Computed values

Task: estimate the r2SCAN on HSE06 geometries result for a nearest-neighbor S_Si–Cl_i pair in c-Si (charge 0, spin 1/2, about Cs symmetry, nucleus: S with 2 Si at 2.18 Å, part of the defect, 3.28 Å from the atom with the most spin).
Answer: site spin magnetisation (Voronoi-cell integration) 0.020 electrons